Computed values

Within DD-r2SCANH with spin-orbit coupling, La$_3$Si$_2$O$_7$Cl$_3$ (space group P2$_1$, #4) is found to have a difference between the lowest direct and fundamental band gaps (E$_{dir}$ − E$_g$) in DD-r2SCANH of 0.19 eV. Ag$_2$Ga$_2$Te$_3$S (space group C2, #5) was studied in DD-r2SCANH with spin-orbit coupling, where its difference between the lowest direct and fundamental band gaps (E$_{dir}$ − E$_g$) in DD-r2SCANH equals 0.00 eV. Within DD-r2SCANH with spin-orbit coupling, CsCu$_3$S$_2$ (space group P$\bar{3}$m1, #164) is found to have a difference between the lowest direct and fundamental band gaps (E$_{dir}$ − E$_g$) in DD-r2SCANH of 0.24 eV. Within DD-r2SCANH with spin-orbit coupling, YInSe$_3$ (space group R3m, #160) is found to have a difference between the lowest direct and fundamental band gaps (E$_{dir}$ − E$_g$) in DD-r2SCANH of 0.00 eV.